HSE06+D3(BJ) run on C₁₈H₁₄O₂S₂ [P1̄], under 2 GPa pressure finished: theoretical smallest direct gap = 1.673 eV, hole eff. mass (directional harmonic avg.) = 1.460 m_e
TPSSh run on C14H12O8S4 [P-1] finished: theoretical smallest direct gap = 1.616 eV
DD-PBE0 run on ScYCs₂Se₄ [P3̄m1] finished: theoretical smallest direct gap = 3.249 eV
evGW0@r2SCAN run on HfGeO4 [I41/a] finished: theoretical smallest direct gap = 6.927 eV
r2SCAN run on La₂RbKO₄ [P6̄m2] finished: theoretical smallest direct gap = 4.180 eV
rev-vdW-DF2 run on AlB₂N₃ [C2/m], under 1.5 GPa pressure finished: theoretical smallest direct gap = 3.033 eV
evGW@r2SCAN run on Cs2LiScCl6 [Fm-3m] finished: theoretical smallest direct gap = 8.541 eV
HSE06 run on Zn₅Be₂S₇ [R3m], biaxially strained by +2% in the (0001) plane finished: theoretical smallest direct gap = 3.657 eV, hole eff. mass (directional harmonic avg.) = 0.576 m_e, energy relative to the unstrained structure = 7.167 meV/atom, mean in-plane normal stress in the tension-positive convention = 3.042 GPa
LAK run on SnCa₂O₄ [Pbam] finished: theoretical smallest direct gap = 3.558 eV [observed: band gap 5.05 eV]
GW (G0W0@r2SCAN) run on PdTeO₃ [P2₁/m], biaxially strained by +1% in the (001) plane finished: theoretical smallest direct gap = 2.231 eV, median energy of optical transitions = 6.757 eV
HSE06+D3(BJ) run on C₆H₄N₂S₄ [P2₁/c] finished: theoretical smallest direct gap = 0.541 eV
GW (G0W0@HSE06) run on CoCl₃ [R3̄] finished: theoretical smallest direct gap = 4.669 eV, median energy of optical transitions = 8.491 eV
HSEsol run on Si₂HCl₅ [P2₁/c] finished: theoretical smallest direct gap = 5.963 eV, hole eff. mass (directional harmonic avg.) = 2.832 m_e
AM05 run on AgLi₂AsSeS₃ [Cm] finished: theoretical smallest direct gap = 1.688 eV
PBEsol run on YGe2TaO8 [I-4m2] finished: theoretical smallest direct gap = 3.604 eV
N12 run on CaSrBa₂Te₄ [P2/m] finished: theoretical smallest direct gap = 1.458 eV